DFT results

- o-hafnium oxide (space group No. 29), Ti–H complex (Ti(Hf)–H(i)), charge-state-specific ground-state geometry: HSE06 hybrid DFT (remark: the supercell may bias an open shell's anisotropy; not checked against measurements) slope of defect formation energy vs. (001) biaxial tensile strain, charge state -2, Fermi level at VBM -12 meV/%, strain sensitivity of the charged-state formation energy at the VBM, q = -2, uniaxial tensile stress along [100], signed per unit tensile strain 54 meV/%
- rhombohedral perovskite lanthanum aluminate, Ca on the La site, charge-state-specific ground-state geometry: HSEsol (remark: rough, as the host's stress is far from linear; the supercell may bias an open shell's anisotropy; not checked against measurements) rate of change of formation energy with (001) in-plane biaxial tensile strain at charge 0 37 meV/%, dE_f/dε for uniaxial stress ∥ [100] (ε > 0 in tension, q = 0, min. over orientations) -54 meV/%, highest slope of formation energy vs. tensile strain among defect orientations, uniaxial stress along [100], charge 0 42 meV/%